Calculated properties

Crystal & Symmetry & Case & Functional & Mean atomic volume [Å³ per atom] \\
\hline
HfSi$_7$C$_4$Ge$_4$ & No. 156 & - & rev-vdW-DF2 & 15.1 \\
NaLaHfSnO6 & I-4 & +0.8% uniaxial strain along [110] & PET-OMAD-S (machine-learned potential) & 13.1 \\
Sc2InAl3N6 & Amm2 & +2% biaxial strain in the (001) plane & PET-OMAD-S (machine-learned potential) & 10.4 \\
Ga$_2$AlPAs$_2$ & No. 44 & - & GFN1-xTB (tight binding) & 22.7 \\